Formula & System & Functional & Remark & ⁶⁷Zn NMR quadrupolar coupling parameter C_Q [MHz] & Quadrupolar asymmetry \\
\hline
amorphous InGaZnO4 (cooled at 270 K/ps) & Zn atom (bonded to 4 O; 2.83 Å from the defect) at interstitial H (charge +1; as a hydroxyl; nearest metals Zn at 2.3 Å, In at 2.5 Å, Zn at 2.8 Å, In at 2.9 Å and Zn at 3.1 Å) & r²SCAN & such values missed their lab check; a learned potential made the glass & 26.4 & 0.73 \\